First-principles data

## HfO2(-111) (monoclinic, fluorinated surface, 18.3 F/nm²), reaction Hf(PMe3)2* + 4 F* → Hf vacancy + HfF4(PMe3)2(g) at a top Hf atom (originally bonded to already come out onto the surface, 6.3 Å from its site, and has 6 F), rebuilt surface geometry, in-plane cell area 1.31 nm²
ωB97M-V//r2SCAN+rVV10 results
remark: not checked against measurements; a state may be metastable; the surface has many rebuilt forms, and lower ones may exist; the surface is metastable, as it has a lower form
desorption energy (E_des) of the etch product: 4.40 eV

## a-HfO2 with an OH site density of 6.7 sites/nm², acetic acid adsorbed, 1.19 nm² surface unit cell
r2SCAN+rVV10 results
remark: one patch of a glass that a learned potential made
change in the surface-normal dipole moment per cell on adsorption, positive if its positive end is on the vacuum side: 0.13 e Å
vibrational zero-point term in the adsorption energy: 0.02 eV
adsorption entropy ΔS_ads at 250 °C and 1 bar, harmonic approximation: -178 J/(mol K)

## amorphous multicomponent oxide with In, Ga and Zn cations in a mole ratio of 1:1:2, Zn atom (bonded to 4 O; 3.35 Å from the defect) at an O vacancy (charge +2; the missing O was bonded to 2 Ga and 1 Zn; nearest metals Ga at 1.7 Å, Zn at 1.9 Å, Ga at 1.9 Å, Zn at 3.3 Å and In at 3.3 Å)
LAK on r2SCAN geometries results
remark: such values missed their lab check; a learned potential made the glass; the structure isn't a minimum in HSE06; includes a lasting rearrangement of the glass
nuclear quadrupole coupling constant C_Q of ⁶⁷Zn: 30.2 MHz

## one N2 molecule on free-standing monolayer h-BN with a triangular nine-atom hole (six B and three N) whose 9 rim atoms each carry one H, in its physisorption well
r2SCAN+rVV10 results
nearest N–B distance (N in the molecule, B in the sheet): 3.71 Å
N-N bond length in the molecule: 1.099 Å
largest sheet-atom displacement: 0.04 Å
net spin magnetic moment μ_s: 0.00 Bohr magnetons

## asymmetric (1 -1 0)/(5 -1 -12) grain boundary with a misorientation of 70° in C11b MoSi2
LAK + Landauer transport results
remark: the same calculation in r2SCAN missed its lab check on pure metals' clean boundaries; sensitive to the cell, as the crystal has few channels
RA: 14.4 fΩ m²
electron reflection coefficient R (mean), (1 -1 0) side incidence: 58.9 %
electron reflection coefficient R (mean), (5 -1 -12) side incidence: 64.5 %
Landauer conductance per unit area: 0.04283 ×10¹⁵ S/m²

## free-standing wurtzite (P6_3mc) ZnO(10-10) slab with 6 cation layers, 2×1 cell, with 2 × (O replaced by 2 F) on each face per 34 Å² cell
r2SCAN+rVV10 results
remark: the same calculation in HSE06 missed its lab check; the k-mesh can miss a band edge
depth of the bulk valence band maximum below the average of the two surface vacuum levels: 7.95 eV

## a-Ta2O5 with an OH site density of 4.7 sites/nm², H2O adsorbed on a full inhibitor layer of bis(dimethylamino)dimethylsilane (bound by SiMe2(NMe2)2 + H* → SiC4H12N* + C2H7N; 3.1 per nm²), 1.27 nm² surface unit cell
optB88-vdW//r2SCAN+rVV10 results
remark: r2SCAN+rVV10 missed its lab check on layers' densities and losses; one patch of a glass that a learned potential made; the slab has a lower form
adsorption energy for molecular (undissociated) adsorption, negative if favorable: -0.65 eV

## gold adatom on a free-standing trigonal-prismatic (2H) MoTe2 monolayer
HSE results
remark: a further charge may be stable
most stable charge state for E_F at midgap: 0.00 e
maximum stable defect charge q_max: 1 e
q_min (stable charge states): -1 e

## ZrO2(-111) (monoclinic, fluorinated surface, 18.0 F/nm²), reaction ZrCl* + 3 F* → Zr vacancy + ZrF3Cl(g) at a top Zr atom (originally bonded to already come out onto the surface, 6.4 Å from its site, and has 6 F), rebuilt surface geometry, in-plane cell area 1.33 nm²
rev-vdW-DF2//r2SCAN+rVV10 results
remark: not checked against measurements; the surface has many rebuilt forms, and lower ones may exist; the surface is metastable, as it has a lower form
desorption energy (E_des) of the etch product: 1.98 eV

## amorphous HfO2 between (001)-oriented TiN electrodes, interface index 1
r²SCAN results
remark: one small model of the interface; the same calculation in HSE06 failed its lab check
electron barrier height Φ_B,n at the electrode/oxide interface: 1.04 eV

## Ti-O bond breaking by H3PO4(aq) in TiO2 modeled as a Ti(OH)2F-OTi(OH)3 cluster, microsolvated by 3 extra waters, 1 mol/L etchant, metal binds the entering ligand first
PBE0-D3(BJ)/SMD//B3LYP-D4 results
remark: this method missed its lab check; rough, as its top isn't a saddle; the metal has fewer neighbors than in many solids, so may react far more easily than its film; the metal may hold too few waters; ωB97M-V's barriers on metals are below measured ones; forms with a further bridge, which can be much lower, were left out
Gibbs free energy barrier at 25 °C (largest rise from the reactants or any preceding minimum, including off-path minima): 47.7 kJ mol⁻¹
log10 of the Eyring rate constant per bond (s⁻¹) at 25 °C and 1 M etchant: 4.4

## a-InGaZnO4 cooled at a rate of 3 × 10¹² K/s, H atom (neighbours Ga at 1.66 Å (which has 3 O), In at 2.04 Å (4 O); nearest O at 2.69 and 2.80 Å) at an O vacancy holding two H (charge +2; as one H on metal and a hydroxyl; the missing O was bonded to 1 In, 1 Ga and 1 Zn; nearest metals In at 2.0 Å, Ga at 2.0 Å, Zn at 2.5 Å, Zn at 2.9 Å and Ga at 2.9 Å)
LAK on r2SCAN geometries results
remark: such values missed their lab check, which had only other elements; a learned potential made the glass
quadrupolar coupling C_Q(²H): 0.081 MHz
EFG asymmetry parameter η: 0.04

## gaseous RhCl2(NH2), name: amidodichlororhodium
B2GP-PLYP-D3(BJ)//ωB97X-D3(BJ) results
remark: a ground state's spin is unsure
singlet–triplet electronic energy gap (E_T − E_S): 0.29 eV

## Bi segregant at the Al-terminated Cu(111)/α-Al2O3(0001) coincidence interface, lowest-energy site, one solute atom per 0.72 nm², 13:4 surface unit cell match, twist angle 13.9°, Al2O3 strain -4.2% and -4.2%
r²SCAN results
remark: an idealized interface, with no sites tried inside the Al2O3
minimum Bi-Cu distance from the solute: 2.69 Å
minimum Bi-O distance from the solute: 3.27 Å
minimum Bi-Al distance from the solute: 3.46 Å
Bader charge of the Bi solute: 0.29 e
volume of the Voronoi polyhedron around the Bi solute: 16.5 Å^3

## hexagonal gallium nitride, V_N-P_N complex, net charge 0, electron spin 1/2, roughly Cs local symmetry
PBEsol on HSE06 geometries results
sum of Ga atomic spin populations: 0.61 electrons
sum of N atomic spin populations: 0.39 electrons
sum of P atomic spin populations: 0.00 electrons

## rutile-phase TiO2 containing 2 Al in place of Ti and 1 vacant O site per 8 formula units, (101) film, biaxial strain ε = -2%, minimum-energy configuration among those sampled, P1
GGA-PBEsol results
remark: not checked against measurements
lowest Γ-point optical phonon frequency (23-atom cell, no LO-TO splitting): 93 cm^-1
highest optical phonon frequency at q = 0 (23-atom cell, no non-analytical correction): 870 cm^-1

## La- and F-doped o-ZrO2 (Pca2₁), La on 3.12% of cation sites and F on 1.56% of anion sites, mechanically free, single SQS configuration Zr31LaO63F, uniform polarization flip, spacer layers turn polar and polar layers turn into spacers
r²SCAN results
remark: not checked against measurements
polarisation switching barrier: 44.2 meV per formula unit
energy of the polarization-reversed state with respect to the starting state, for a fixed dopant arrangement: 14.4 meV per formula unit
ferroelectric polarization P_s along c, half of the total reversal 2P_s: 49.3 μC/cm2

## Au diffusion in bulk fcc Cu
GGA-PBEsol results
remark: the same calculation in r2SCAN missed its lab check
sum of migration energy and any defect formation energy: 1.93 eV

## Ba-doped polar orthorhombic HfO2 (Pca2₁) with Ba on 3.12% of cation sites and charge-compensating vacancies on 1.56% of O sites, film orientation (111), biaxial strain -3%, one Hf31BaO63 SQS, switching path: uniform, via Pbcm, oxygen through the cation planes
r²SCAN results
remark: the same calculation in r2SCAN+rVV10 missed its lab check; real films switch at far lower fields
intrinsic E_c from the steepest slope of the path (forward): 17.6 MV/cm
intrinsic switching field from the maximum slope of the energy path, backward: 20.6 MV/cm

## zinc-blende gallium arsenide (F-43m, No. 216), H_i-V_As complex, charge +1, spin 1/2, about Cs symmetry, nucleus: Ga with 1 H at 1.60 Å and 3 As at 2.45 to 2.46 Å, 3.94 Å from the atom with the most spin
r2SCAN on HSE06 geometries results
remark: this charge is never the stable one
N↑ − N↓ in the atom's Voronoi cell: 0.028 electrons

## reaction Ti(CH3)2Cp2(g) + 2 SiH2Cl2(g) → TiSi2(s) + 12/5 CpH(g) + 4/5 H2(g) + 4 HCl(g)
ωB97M(2) with measured sublimation enthalpies and rev-vdW-DF2's formation energy of the solid results
remark: the same calculation in ωB97M-V missed its lab check
reaction enthalpy at 298 K: 3.89 eV

## gaseous MoCl4I⁻, triplet, anion of: tetrachloroiodomolybdenum
PBE0-D3(BJ)//ωB97X-D3(BJ) results
remark: the singlet is spin-contaminated, so the true gap is probably about twice this
singlet–triplet splitting ΔE_ST (singlet minus triplet, no ZPE): 0.35 eV

## alpha-quartz SiO2 (P3221), N on O's site next to interstitial H, charge -1, spin 1/2, about C1 symmetry, nucleus: O with 2 Si at 1.60 to 1.68 Å, 2.73 Å from the atom with the most spin
HSE results
remark: this charge is never the stable one
¹⁷O isotropic hyperfine coupling constant: -124 MHz
b(¹⁷O) in A∥ = a + 2b: -12.5 MHz
¹⁷O nuclear quadrupole coupling e²Qq/h: -4.98 MHz
EFG asymmetry parameter η: 0.48
N↑ − N↓ in the atom's Voronoi cell: 0.094 electrons
s contribution to the site's PAW-sphere spin magnetisation: 0.013 electrons

## polar orthorhombic (Pca21) HfO2 with Y on 3.12% of the cation sites and Nb on 3.12% of the cation sites, stress-free, one quasi-random Hf30YNbO64 cell, single domain, axis 1 the long one and 3 along the polarization as counted from fluorite
HSE results
remark: not checked against measurements
piezoelectric tensor component e33: -1.33 C m⁻²
piezoelectric tensor component e31: -2.05 C m⁻²
piezoelectric tensor component e32: -1.47 C m⁻²
piezoelectric tensor component e15: -0.33 C m⁻²
piezoelectric tensor component e24: 0.57 C m⁻²

## the reaction SiH3SiH2SiH2* → SiH3SiH2* + SiH2* on Si-terminated CoSi2(111)
harmonic transition-state theory on r2SCAN+rVV10//rev-vdW-DF2 results
remark: the same calculation in rev-vdW-DF2 missed its lab check on barriers; a pose with a barely broken bond is lower
lg(k_fwd/s⁻¹) at 200 °C: 10.7
lg(k_fwd/s⁻¹) at 300 °C: 11.0
lg(k_fwd/s⁻¹) at 400 °C: 11.2

## the gas-phase dissociative ionization e⁻ + Ni(CO)2(OH2) → Ni(CO)(OH2) + CO⁺ + 2 e⁻
r2SCAN-D4//ωB97X-D3(BJ) results
remark: not checked against measurements
thermochemical threshold at 0 K: 15.48 eV

## carbon (C) (Fd-3m, No. 227), Se_C, [defect] = 1×10²⁰ cm⁻³, q = +2, ignoring scattering from mobile carriers
HSE06 (partly with r2SCAN force constants) + T-matrix and Boltzmann transport results
remark: the same calculation in r2SCAN missed its lab check on dopants that give free carriers; from a small supercell, whose images affect the defect strongly
avg. phonon-defect scattering rate (ΔM only, f = 4 THz): 1.8 ns⁻¹
avg. phonon-defect scattering rate (ΔM only, f = 6 THz): 16 ns⁻¹
avg. phonon-defect scattering rate (ΔM only, f = 8 THz): 170 ns⁻¹
avg. phonon-defect scattering rate (ΔM only, f = 12 THz): 210 ns⁻¹
avg. phonon-defect scattering rate (ΔM only, f = 16 THz): 74 ns⁻¹
avg. phonon-defect scattering rate (ΔM only, f = 24 THz): 75 ns⁻¹

## clean platinum (111) surface, reaction aniline → C6H6N* + H* (by C-H scission), 1.07 nm² slab cell, gas phase at 10 Pa
transition-state theory on r2SCAN+rVV10 results
remark: this method missed its lab check on sticking probabilities; assumes that the H is carried off; its electronic state is in doubt; with estimated vibrations
log10(net TOF / s⁻¹) at 150 °C, without competing reactions: -2.8
log10(net TOF / s⁻¹) at 250 °C, without competing reactions: 0.1
log10(net TOF / s⁻¹) at 350 °C, without competing reactions: 2.1
log10(net TOF / s⁻¹) at 450 °C, without competing reactions: 3.5

## amorphous In-Zn oxide (In:Zn = 1:3), Zn atom (bonded to 4 O; to 5 O without the defect; 3.43 Å from the defect) at interstitial H (charge -1; as H on metal; nearest metals In at 2.0 Å, In at 2.1 Å, Zn at 2.4 Å, Zn at 2.6 Å and Zn at 2.7 Å)
r²SCAN results
remark: not checked against measurements; a learned potential made the glass; usually not the lowest form at this charge; without the cell's charged background, about 0.2 eV higher per unit of positive charge; with the core hole its sign may differ
Zn 1s binding energy shift without final-state effects, relative to the Zn average in the defect-free film: 0.31 eV
defect-induced initial-state shift in the Zn 1s binding energy of the same atom: -0.02 eV

## CCHCHCHCHC adsorbed on the Si-terminated TiSi(210) surface (b < c < a)
r2SCAN+rVV10//rev-vdW-DF2 results
remark: the same calculation in rev-vdW-DF2 missed its lab check
formation energy referenced to gas-phase CH4 and H2: 7.58 eV

## H2 adsorbate on Ir(111) with an existing adlayer of 2.5 C5H4Me per nm², 1.61 nm² surface supercell
rev-vdW-DF2 results
remark: this method missed its lab check on clean surfaces; the clean surface's cell may differ in width
ΔE_ads relative to the clean surface (positive = weaker adsorption): -0.03 eV

## the reaction Al(Me-amd)Cl* → Al(Me-amd)* + Cl* on Al/Rh-terminated RhAl(110), Me-amd: N,N'-dimethylacetamidinate
rev-vdW-DF2 results
remark: this method puts whole depositions too far uphill
ΔE_r (each adsorbed species calculated separately): 0.07 eV